{"compound": "BiSbTe", "space_group": "P3m1", "method": "r2SCAN+rVV10", "magnetic moment [μB per atom]": 0.00}
{"compound": "Na9RhSi6O18", "space_group": "Pc", "method": "r2SCAN+rVV10", "bulk modulus [GPa]": 107}
{"compound": "K6Hf2ZrTe6Cl3", "space_group": "P-31m", "method": "r2SCAN+rVV10", "magnetic moment [μB per atom]": 0.00}
{"compound": "B19 MoIr", "space_group": "Pmma", "system": "ISPIN = 1", "experiment": "MoIr (Pmma): band gap = 0 eV (a metal, no gap)", "method": "r²SCAN", "calculated band gap [eV]": 0.00}
{"compound": "DySi3O", "space_group": "P-3m1", "method": "r2SCAN+rVV10", "remark": "4f levels left out", "calculated band gap [eV]": 0.81}
{"compound": "Ba2OsIr3B4", "space_group": "P-4m2", "method": "r²SCAN", "formation energy [eV per atom]": -0.52}
{"compound": "TlInS2-II", "space_group": "R-3m", "method": "r2SCAN+rVV10", "magnetic moment [μB per atom]": 0.00}
{"compound": "MgBe3S4", "space_group": "Pmn2_1", "method": "r2SCAN+rVV10", "density [g/cm³]": 2.30, "cohesive energy [eV/atom]": 4.51}